We ran DFT (PBE) on Sb substituting for Ge (site 1 of 5) in Ge5SiN8 in Pm (1 in 10) and found that its energy of substitution is 3.51 eV.